Crystal  Space group  Method  Density of states at the Fermi level with spin-orbit coupling [per eV per atom]
Hf4AgTe8  F-43m, no. 216  r²SCAN+rVV10  0.37
Bi2PdRhBa  P21/m, no. 11  r²SCAN+rVV10  0.60